First-principles data

DFT (PBEsol) run on rhombohedral In6PAs5 in R3, no. 146, neutral arsenic on the phosphorus site, 48-atom cell, from the pure elements finished: defect formation enthalpy ΔH_f = 0.0 eV
LDA+U run on scheelite-type VYO4, tellurium atom occupying a vanadium lattice site, 1 in 4 finished: net spin magnetization integrated over the cell = 0.996 μB, largest single-site spin moment (m_max) = 0.192 μB
r2SCAN meta-GGA run on tetragonal Ca4K2RbCsSb4 in I4mm, no. 107 finished: m_e* = 0.66 m_0
HSE06 hybrid DFT run on orthorhombic ZnCu2SiS4 in Pmn21, no. 31, iodine atom occupying a sulfur lattice site (site 1 of 3), 12.5% I finished: theoretical widest DOS gap near the Fermi level E_F = 1.080 eV, theoretical energy gap between occupied and unoccupied states = 0.514 eV, net spin magnetization integrated over the cell = 1 μB, largest single-site spin moment (m_max) = 0.263 μB; vs experiment: undoped ZnCu2SiS4 (wurtz-stannite, Pmn21): band gap 3.1 eV (indirect, E parallel to c, extrapolated to 0 K)
HSE12 run on Sn4Ir4In2Ca, (001) thin film, about 14 Å thick (on the ordered crystal's own axes) finished: DOS near E_F (about ±0.2 eV) = 0.346 states/eV per atom
PET-MAD-S 1.6+D3(BJ) (machine-learned potential) run on orthorhombic Cu2RbI3 in Pnma, no. 62, strontium atom occupying a rubidium lattice site, 1 in 8 finished: energy of substitution = -0.5 eV
r2SCAN meta-GGA run on InAl2NP2 in Imm2, (100) surface, 9.4 Å film finished: EA = 3.9 eV
DFT-LDA run on tetra-auricupride (CuAu), gallium atom occupying a copper lattice site, 1 in 16 (remark: doubtful: it includes the strain energy of another functional's geometry) finished: energy of substitution = -0.7 eV
rVV10 run on tetragonal TiTe in P4/nmm, no. 129, free-standing 2D crystal, 2 layers finished: E_vac − E_F = 3.9 eV
DFT (PBEsol) run on hexagonal RuZr5Sb3 in P63/mcm, no. 193, neutral vacant antimony site, 36-atom cell, from the pure elements finished: defect formation enthalpy ΔH_f = 3.3 eV
r2SCAN+SOC run on orthorhombic Cd2GeAs4 in Pnma, no. 62, tantalum atom occupying a cadmium lattice site, 1 in 8 (remark: doubtful: it includes the strain energy of another functional's geometry) finished: energy of substitution = 1.7 eV
r2SCAN+SOC run on hexagonal Zn4PdHf in P6/mmm, no. 191, neutral boron in an interstitial position, 36-atom cell finished: DOS near E_F (about ±0.4 eV) = 0.306 states/eV per atom